Simulation summary

crystal, space group, case, functional, remark, result
hexagonal Ge2Bi2Te5, P-3m1, -0.8% biaxial strain in the (0001) plane, LDA, -, reciprocal of the direction-averaged inverse hole effective mass 0.048 m₀; strain energy Es 0.982 meV/atom; half-trace of the in-plane stress tensor (compression negative) -0.680 GPa
orthorhombic CBr2S4, "Pna21, no. 33", -, rVV10, -, reciprocal of the direction-averaged inverse hole effective mass 1.915 m₀
ScGeBiTe4, -, "sheet, +0.5% biaxial strain in its plane", PBEsol, -, reciprocal of the direction-averaged inverse hole effective mass 0.415 m₀; strain energy Es 0.307 meV/atom; mean normal membrane stress (tension positive) 0.535 N/m
rhombohedral indium lead manganese chloride (In2PbMnCl6), "R-3, no. 148", -, PBEsol, -, reciprocal of the direction-averaged inverse hole effective mass 0.608 m₀; highest spin magnetic moment among all atomic sites 4.355 μ_B
tetragonal strontium silver telluride (SrAg2Te2), "I4/mmm, no. 139", -, r²SCAN-L, -, reciprocal of the direction-averaged inverse hole effective mass 0.477 m₀; E − E(P-3m1) 67.03 meV/atom
monoclinic Li2CdSiS2Te2, "C2, no. 5", -, SG4, -, reciprocal of the direction-averaged inverse hole effective mass 1.134 m₀
orthorhombic Li2HgGeS2Se2, "Fmm2, no. 42", "biaxial ε∥ = -2%, (001) plane", HSE06, doubtful, reciprocal of the direction-averaged inverse hole effective mass 0.944 m₀
triclinic HgGaAlSe3Te, "P1, no. 1", -, N12, -, reciprocal of the direction-averaged inverse hole effective mass 0.308 m₀
2H-ScCuO2, "P63/mmc, no. 194", "+1.5% strain along [0001], no Poisson relaxation", GLLB-SC, doubtful, reciprocal of the direction-averaged inverse hole effective mass 5.574 m₀
rhombohedral Mg2YSbO6, "R3, no. 146", +1.2% shear deformation between [0001] and [1-100], TASK, doubtful, reciprocal of the direction-averaged inverse hole effective mass 4.358 m₀
tetragonal beryllium manganese telluride (BeMnTe2), "I-42d, no. 122", -, r²SCAN, -, reciprocal of the direction-averaged inverse hole effective mass 0.556 m₀; highest spin magnetic moment among all atomic sites 4.329 μ_B; median optical transition energy 5.146 eV
tetragonal magnesium mercury zinc telluride (Mg2Hg2ZnTe5), "I-4m2, no. 119", "(001) in-plane biaxial strain of +2%, no out-of-plane cell relaxation", OFR2, -, reciprocal of the direction-averaged inverse hole effective mass 0.216 m₀; strain energy Es 7.115 meV/atom; half-trace of the in-plane stress tensor (compression negative) 1.682 GPa
rhombohedral CaSnC2O6, "R-3, no. 148", -, SCAN, doubtful, reciprocal of the direction-averaged inverse hole effective mass 2.532 m₀
cubic Rb2LiAsF6, "Fm-3m, no. 225", uniaxial [001] strain of -2.4%, HSE06, doubtful, reciprocal of the direction-averaged inverse hole effective mass 2.351 m₀
monoclinic KrF3, "P21/c, no. 14", -, rVV10, doubtful, reciprocal of the direction-averaged inverse hole effective mass 6.047 m₀
C10H10Br2N2, P-1, at 2 GPa, HISS, doubtful, reciprocal of the direction-averaged inverse hole effective mass 2.352 m₀
monoclinic MgGa2Se2S2, "C2, no. 5", -, HSE06, doubtful, reciprocal of the direction-averaged inverse hole effective mass 0.607 m₀
orthorhombic magnesium beryllium nickel sulfide (Mg5BeNiS8), "Immm, no. 71", -, r²SCAN+rVV10, -, reciprocal of the direction-averaged inverse hole effective mass 0.752 m₀
triclinic C7H6ClNO2, "P-1, no. 2", -, HSE06+D3, doubtful, reciprocal of the direction-averaged inverse hole effective mass 4.655 m₀
CsLiSn4Cl10, I422, -, rev-vdW-DF2, -, reciprocal of the direction-averaged inverse hole effective mass 1.573 m₀
cubic BaSrLuFeO6, "F-43m, no. 216", -, TM, doubtful, reciprocal of the direction-averaged inverse hole effective mass 1.562 m₀
trigonal PoAsBr, "P3m1, no. 156", -, TASK, -, reciprocal of the direction-averaged inverse hole effective mass 0.251 m₀
monoclinic sulphur (S), "C2/c, no. 15", "(100) in-plane biaxial strain of +1.5%, no out-of-plane cell relaxation", rev-vdW-DF2, -, reciprocal of the direction-averaged inverse hole effective mass 1.915 m₀; strain energy Es 0.558 meV/atom; half-trace of the in-plane stress tensor (compression negative) 0.325 GPa
Ca2TeF2, P-3m1, "-1.5% biaxial strain in the (11-20) plane, other dimensions held", r²SCAN+SOC, doubtful, reciprocal of the direction-averaged inverse hole effective mass 0.580 m₀